With ωB97M-V//ωB97X-D3(BJ), we obtain for the gas-phase dissociation SiH(vinyl)⁺ → Si(vinyl) + H⁺ (remark: not checked against measurements) a fragmentation energy at 0 K of 8.46 eV.